First-principles data

Calculations on Fr3Sn2Br9 [P-3m1, no. 164] with r2SCAN+rVV10 yield a Sn-site Vzz of -3.21 ×10²¹ V/m² and an EFG asymmetry (Sn) of 0.00. Calculations on CsO2 [C2/m] with r2SCAN yield an elastic modulus c44 of 11.1 GPa, an elastic modulus c55 of 16.6 GPa, an elastic modulus c66 of 6.8 GPa, an elastic modulus c15 of 9.7 GPa, an elastic modulus c25 of -7.6 GPa and an elastic modulus c35 of -3.3 GPa.